Computed values

[r²SCAN] hexagonal CaAuP (P6_3/mmc): energy of formation = -1.00 eV per atom
[G₀W₀@r²SCAN] tetragonal KLi3S2 (P4/nmm): calculated excess of the least direct gap over the band gap by G0W0, before the exciton = 0.03 eV
[r²SCAN] tetragonal Sn2TcO6 (P4_2/mnm): density = 6.74 g/cm³, energy above competing phases = 24 meV/atom, cohesive energy = 5.09 eV/atom
[r²SCAN+rVV10] tetragonal Ca4SbPO (I4mm): net moment = 0.00 μB per atom